Relaxed structures from a DFT study of these cases:
- the reaction La* + Cl* + C2H6(g) → La(C2H5)* + HCl(g) at a top La atom (originally bonded to 8 Cl) on LaCl3(10-10)
- the reaction La(C2H5)* + 2 Cl* → La vacancy + LaCl2(C2H5)(g) at a top La atom (originally bonded to 8 Cl) on LaCl3(10-10)
- the reaction La* + 3 Cl* → La vacancy + LaCl3(g) at a top La atom (originally bonded to 8 Cl) on LaCl3(10-10)
- the reaction La* + 3 Cl* + C2H6(g) → La vacancy + LaCl2(C2H5)(g) + HCl(g) at a top La atom (originally bonded to 8 Cl) on LaCl3(10-10)
- the etch reaction LaCl3(s) + C2H6(g) → LaCl2(C2H5)(g) + HCl(g) of bulk LaCl3 (P63/m)
- a top La atom (originally bonded to 8 Cl) carrying 1 C2H5 (the surface has 1 Cl fewer) on LaCl3(10-10)

They can include metastable forms and reference structures, such as a clean host or a free molecule. Learned potentials proposed many of the starting structures, and made any amorphous part.

A slab (2 C, 71 Cl, 5 H and 24 La atoms), relaxed in r2SCAN+rVV10 with the first 24 atoms held:
102
Lattice="14.9225 0 0 7.4612 13.1115 0 0 0 32.5" pbc="T T F"
Cl 4.605 1.092 6.001
Cl 12.065 1.092 6
Cl 4.604 5.463 6
Cl 12.065 5.463 6
Cl 12.065 9.834 6
Cl 19.526 9.833 6.001
Cl 1.692 1.092 7.381
Cl 9.152 1.092 7.381
Cl 9.153 5.463 7.381
Cl 16.614 5.463 7.381
Cl 9.153 9.833 7.381
Cl 16.614 9.833 7.381
La 3.735 3.277 7.649
La 11.196 3.277 7.649
La 11.196 7.648 7.649
La 18.657 7.647 7.649
La 11.196 12.018 7.649
La 18.657 12.018 7.649
Cl 6.613 3.278 7.957
Cl 14.074 3.277 7.956
Cl 6.613 7.648 7.957
Cl 14.074 7.648 7.956
Cl 14.074 12.018 7.957
Cl 21.535 12.018 7.956
Cl 4.496 1.095 9.484
Cl 11.959 1.091 9.485
Cl 4.498 5.464 9.484
Cl 11.959 5.461 9.485
Cl 11.957 9.83 9.484
Cl 19.421 9.834 9.486
La 7.425 1.094 9.764
La 14.891 1.095 9.772
La 7.429 5.463 9.769
La 14.888 5.461 9.777
La 7.431 9.834 9.768
La 14.886 9.829 9.767
Cl 1.935 3.28 9.972
Cl 9.396 3.277 9.968
Cl 9.398 7.647 9.968
Cl 16.856 7.646 9.972
Cl 9.4 12.021 9.969
Cl 16.852 12.017 9.97
Cl 6.286 3.283 11.383
Cl 13.747 3.271 11.395
Cl 6.293 7.648 11.383
Cl 13.747 7.644 11.391
Cl 13.731 12.017 11.374
Cl 21.221 12.023 11.382
Cl 1.182 1.1 12.478
Cl 8.62 1.094 12.459
Cl 8.64 5.46 12.469
Cl 16.085 5.462 12.484
Cl 8.653 9.829 12.464
Cl 16.079 9.831 12.469
Cl 5.508 1.105 13.877
Cl 13.002 1.063 13.913
Cl 5.523 5.47 13.885
Cl 12.987 5.457 13.901
Cl 12.981 9.825 13.888
Cl 20.468 9.847 13.856
La 7.497 3.282 14.082
La 14.942 3.273 14.111
La 7.503 7.645 14.083
La 14.954 7.651 14.1
La 7.52 12.017 14.077
La 14.927 12.023 14.059
Cl 17.88 12.02 14.299
Cl 10.414 3.243 14.385
Cl 2.952 3.294 14.388
Cl 10.428 7.63 14.382
Cl 17.875 7.672 14.366
Cl 10.435 12.017 14.375
Cl 0.855 1.084 15.915
Cl 8.278 1.068 15.882
Cl 8.306 5.457 15.9
Cl 15.773 5.479 15.917
Cl 8.322 9.827 15.896
Cl 15.779 9.898 15.918
La 11.168 0.954 16.234
La 3.725 1.106 16.207
La 11.182 5.41 16.213
La 3.727 5.502 16.206
La 11.188 9.816 16.21
La 18.665 9.927 16.153
Cl 5.768 3.286 16.471
Cl 13.229 3.256 16.493
Cl 5.775 7.672 16.456
Cl 13.238 7.652 16.482
Cl 13.224 12.021 16.467
Cl 20.732 11.976 16.5
H 16.849 12.581 17.74
Cl 17.799 7.733 17.842
C 17.829 12.083 17.81
Cl 10.296 3.227 17.853
Cl 2.866 3.303 17.859
Cl 10.326 7.622 17.859
Cl 10.33 12.015 17.859
H 17.523 11.09 18.19
H 11.704 0.571 18.661
C 18.663 12.726 18.925
H 19.484 12.078 19.235
H 18.076 12.993 19.808

A slab (2 C, 71 Cl, 5 H and 24 La atoms), relaxed in r2SCAN+rVV10 with the first 24 atoms held:
102
Lattice="14.9225 0 0 7.4612 13.1115 0 0 0 32.5" pbc="T T F"
Cl 4.605 1.092 6.001
Cl 12.065 1.092 6
Cl 4.604 5.463 6
Cl 12.065 5.463 6
Cl 12.065 9.834 6
Cl 19.526 9.833 6.001
Cl 1.692 1.092 7.381
Cl 9.152 1.092 7.381
Cl 9.153 5.463 7.381
Cl 16.614 5.463 7.381
Cl 9.153 9.833 7.381
Cl 16.614 9.833 7.381
La 3.735 3.277 7.649
La 11.196 3.277 7.649
La 11.196 7.648 7.649
La 18.657 7.647 7.649
La 11.196 12.018 7.649
La 18.657 12.018 7.649
Cl 6.613 3.278 7.957
Cl 14.074 3.277 7.956
Cl 6.613 7.648 7.957
Cl 14.074 7.648 7.956
Cl 14.074 12.018 7.957
Cl 21.535 12.018 7.956
Cl 4.496 1.089 9.484
Cl 11.96 1.093 9.486
Cl 4.496 5.465 9.484
Cl 11.959 5.461 9.485
Cl 11.96 9.832 9.485
Cl 19.42 9.835 9.483
La 7.425 1.088 9.766
La 14.892 1.093 9.767
La 7.425 5.465 9.765
La 14.891 5.466 9.771
La 7.429 9.834 9.769
La 14.888 9.831 9.777
Cl 1.938 3.28 9.969
Cl 9.391 3.275 9.97
Cl 9.396 7.647 9.968
Cl 16.858 7.651 9.972
Cl 9.398 12.017 9.968
Cl 16.856 12.018 9.972
Cl 6.269 3.275 11.375
Cl 13.76 3.281 11.382
Cl 13.748 7.642 11.395
Cl 6.285 7.654 11.382
Cl 13.746 12.015 11.391
Cl 21.215 12.019 11.383
Cl 1.192 1.088 12.465
Cl 8.618 1.091 12.471
Cl 8.619 5.464 12.459
Cl 16.103 5.471 12.477
Cl 8.639 9.831 12.47
Cl 16.085 9.833 12.484
Cl 5.519 1.084 13.888
Cl 13.007 1.106 13.855
Cl 13.001 5.434 13.911
Cl 5.508 5.476 13.876
Cl 12.987 9.828 13.901
Cl 20.444 9.84 13.886
La 7.465 3.282 14.06
La 14.981 3.276 14.075
La 14.942 7.645 14.11
La 7.496 7.652 14.083
La 7.502 12.015 14.083
La 14.954 12.021 14.1
Cl 10.419 3.279 14.299
Cl 2.973 3.276 14.375
Cl 10.413 7.614 14.385
Cl 17.875 7.665 14.387
Cl 10.429 12 14.382
Cl 17.874 12.043 14.366
Cl 0.861 1.085 15.896
Cl 8.317 1.159 15.919
Cl 8.279 5.437 15.882
Cl 15.777 5.456 15.914
Cl 8.305 9.827 15.902
Cl 15.773 9.849 15.917
La 3.726 1.075 16.211
La 11.203 1.187 16.152
La 11.169 5.325 16.233
La 3.724 5.476 16.207
La 11.181 9.781 16.213
La 18.648 9.872 16.206
Cl 13.272 3.234 16.498
Cl 5.759 3.281 16.469
Cl 13.228 7.627 16.492
Cl 5.767 7.656 16.471
Cl 13.237 12.021 16.482
Cl 20.696 12.043 16.455
H 9.396 3.849 17.746
C 10.373 3.343 17.812
Cl 17.797 12.104 17.842
Cl 2.863 3.275 17.858
Cl 10.295 7.597 17.853
Cl 17.789 7.674 17.859
Cl 10.326 11.994 17.859
H 10.061 2.352 18.19
H 11.718 4.936 18.659
C 11.215 3.98 18.924
H 12.037 3.33 19.226
H 10.635 4.245 19.811

A slab (2 C, 71 Cl, 5 H and 24 La atoms), relaxed in r2SCAN+rVV10 with the first 24 atoms held:
102
Lattice="14.9225 0 0 7.4612 13.1115 0 0 0 32.5" pbc="T T F"
Cl 4.605 1.092 6.001
Cl 12.065 1.092 6
Cl 4.604 5.463 6
Cl 12.065 5.463 6
Cl 12.065 9.834 6
Cl 19.526 9.833 6.001
Cl 1.692 1.092 7.381
Cl 9.152 1.092 7.381
Cl 9.153 5.463 7.381
Cl 16.614 5.463 7.381
Cl 9.153 9.833 7.381
Cl 16.614 9.833 7.381
La 3.735 3.277 7.649
La 11.196 3.277 7.649
La 11.196 7.648 7.649
La 18.657 7.647 7.649
La 11.196 12.018 7.649
La 18.657 12.018 7.649
Cl 6.613 3.278 7.957
Cl 14.074 3.277 7.956
Cl 6.613 7.648 7.957
Cl 14.074 7.648 7.956
Cl 14.074 12.018 7.957
Cl 21.535 12.018 7.956
Cl 4.496 1.094 9.484
Cl 11.959 1.091 9.486
Cl 4.498 5.464 9.485
Cl 11.96 5.463 9.485
Cl 11.959 9.83 9.484
Cl 19.42 9.834 9.483
La 7.425 1.093 9.764
La 14.891 1.091 9.768
La 7.427 5.466 9.772
La 14.89 5.464 9.773
La 7.43 9.832 9.77
La 14.887 9.83 9.769
Cl 1.935 3.279 9.97
Cl 9.395 3.279 9.97
Cl 9.397 7.647 9.969
Cl 16.858 7.65 9.97
Cl 9.4 12.016 9.968
Cl 16.853 12.017 9.971
Cl 6.284 3.281 11.383
Cl 13.751 3.277 11.385
Cl 13.753 7.647 11.393
Cl 6.286 7.657 11.389
Cl 13.735 12.015 11.378
Cl 21.22 12.012 11.38
Cl 1.185 1.088 12.464
Cl 8.623 1.091 12.461
Cl 8.629 5.47 12.471
Cl 16.099 5.469 12.474
Cl 8.644 9.826 12.473
Cl 16.082 9.832 12.478
Cl 5.518 1.095 13.875
Cl 13.004 1.065 13.865
Cl 5.523 5.472 13.879
Cl 12.991 5.465 13.887
Cl 12.992 9.823 13.9
Cl 20.461 9.858 13.903
La 7.493 3.282 14.079
La 14.957 3.275 14.082
La 14.968 7.648 14.105
La 7.485 7.652 14.101
La 7.517 12.012 14.079
La 14.934 12.021 14.066
Cl 10.413 3.262 14.349
Cl 17.884 12.007 14.302
Cl 2.963 3.276 14.363
Cl 10.422 7.637 14.383
Cl 17.871 7.695 14.392
Cl 10.436 12.008 14.371
Cl 0.854 1.088 15.895
Cl 8.296 1.06 15.889
Cl 8.307 5.453 15.901
Cl 15.768 5.451 15.894
Cl 8.319 9.832 15.91
Cl 15.774 9.909 15.959
La 11.182 0.993 16.153
La 3.723 1.099 16.199
La 11.187 5.421 16.198
La 3.728 5.482 16.192
La 11.185 9.817 16.213
La 18.643 9.957 16.237
Cl 13.227 3.249 16.451
Cl 5.775 3.272 16.465
Cl 13.242 7.645 16.483
Cl 5.766 7.67 16.479
Cl 13.22 12.025 16.476
Cl 20.734 12.025 16.518
Cl 10.318 3.221 17.826
Cl 2.865 3.277 17.849
Cl 17.766 7.588 17.84
Cl 10.33 7.621 17.858
Cl 10.315 12.014 17.857
C 17.934 12.146 17.854
H 16.899 12.511 17.89
H 18.563 12.93 18.329
H 17.321 10.166 18.577
H 19.063 10.492 18.782
C 18.056 10.954 18.795
H 17.897 11.197 19.849

A slab (2 C, 71 Cl, 5 H and 24 La atoms), relaxed in r2SCAN+rVV10 with the first 24 atoms held:
102
Lattice="14.9225 0 0 7.4612 13.1115 0 0 0 32.5" pbc="T T F"
Cl 4.605 1.092 6.001
Cl 12.065 1.092 6
Cl 4.604 5.463 6
Cl 12.065 5.463 6
Cl 12.065 9.834 6
Cl 19.526 9.833 6.001
Cl 1.692 1.092 7.381
Cl 9.152 1.092 7.381
Cl 9.153 5.463 7.381
Cl 16.614 5.463 7.381
Cl 9.153 9.833 7.381
Cl 16.614 9.833 7.381
La 3.735 3.277 7.649
La 11.196 3.277 7.649
La 11.196 7.648 7.649
La 18.657 7.647 7.649
La 11.196 12.018 7.649
La 18.657 12.018 7.649
Cl 6.613 3.278 7.957
Cl 14.074 3.277 7.956
Cl 6.613 7.648 7.957
Cl 14.074 7.648 7.956
Cl 14.074 12.018 7.957
Cl 21.535 12.018 7.956
Cl 4.497 1.094 9.485
Cl 11.959 1.091 9.486
Cl 4.498 5.464 9.485
Cl 11.96 5.462 9.485
Cl 11.959 9.829 9.484
Cl 19.42 9.835 9.483
La 7.424 1.094 9.764
La 14.89 1.091 9.768
La 7.427 5.467 9.771
La 14.89 5.464 9.773
La 7.43 9.832 9.769
La 14.887 9.83 9.768
Cl 1.935 3.279 9.97
Cl 9.394 3.279 9.97
Cl 9.397 7.647 9.969
Cl 16.858 7.65 9.971
Cl 9.4 12.017 9.968
Cl 16.853 12.016 9.971
Cl 6.285 3.28 11.385
Cl 13.75 3.276 11.387
Cl 13.753 7.647 11.394
Cl 6.285 7.656 11.389
Cl 13.735 12.015 11.379
Cl 21.22 12.013 11.381
Cl 1.185 1.09 12.466
Cl 8.623 1.091 12.464
Cl 8.627 5.471 12.473
Cl 16.098 5.469 12.476
Cl 8.644 9.825 12.473
Cl 16.081 9.832 12.478
Cl 5.517 1.094 13.877
Cl 13.001 1.063 13.87
Cl 5.52 5.472 13.878
Cl 12.99 5.465 13.886
Cl 12.991 9.823 13.899
Cl 20.459 9.859 13.903
La 7.492 3.282 14.08
La 14.954 3.273 14.084
La 14.965 7.647 14.105
La 7.484 7.653 14.1
La 7.517 12.012 14.079
La 14.934 12.021 14.066
Cl 17.887 12.005 14.3
Cl 2.962 3.277 14.363
Cl 10.41 3.265 14.35
Cl 10.42 7.637 14.384
Cl 17.87 7.694 14.391
Cl 10.436 12.008 14.369
Cl 0.851 1.087 15.896
Cl 8.291 1.06 15.891
Cl 8.306 5.455 15.903
Cl 15.769 5.452 15.896
Cl 8.319 9.831 15.91
Cl 15.773 9.909 15.961
La 11.176 0.989 16.157
La 3.72 1.098 16.198
La 11.186 5.42 16.199
La 3.729 5.48 16.192
La 11.185 9.817 16.211
La 18.641 9.951 16.231
Cl 13.226 3.246 16.452
Cl 5.773 3.269 16.467
Cl 13.242 7.646 16.485
Cl 5.763 7.676 16.478
Cl 13.218 12.026 16.474
Cl 20.731 12.021 16.516
Cl 10.319 3.224 17.83
Cl 2.864 3.277 17.85
Cl 17.772 7.59 17.843
Cl 10.325 7.62 17.857
Cl 10.321 12.013 17.86
C 17.933 12.161 17.854
H 16.897 12.523 17.889
H 18.559 12.945 18.334
H 17.327 10.173 18.562
H 19.066 10.51 18.778
C 18.056 10.964 18.787
H 17.888 11.199 19.842

A molecule (2 C, 2 Cl, 5 H and 1 La atoms), relaxed in r2SCAN+rVV10:
10
pbc="F F F"
La 0.434 1.475 -0.656
Cl 2.428 2.746 0.444
Cl -0.15 1.691 -3.187
C 0.428 -0.845 0.015
C -0.897 -0.672 0.719
H 1.244 -1.09 0.697
H 0.389 -1.576 -0.793
H -0.896 -0.95 1.773
H -1.724 -1.186 0.229
H -1.258 0.407 0.758

A molecule (2 C, 2 Cl, 5 H and 1 La atoms), relaxed in r2SCAN+rVV10:
10
pbc="F F F"
La -0.737 -1.186 0.917
Cl -0.525 -0.943 3.504
Cl -0.99 -3.493 -0.273
C 0.91 0.178 -0.206
C -0.167 1.085 -0.752
H 1.591 0.687 0.478
H 1.479 -0.327 -0.987
H -0.067 2.133 -0.469
H -1.212 0.836 -0.376
H -0.281 1.032 -1.835
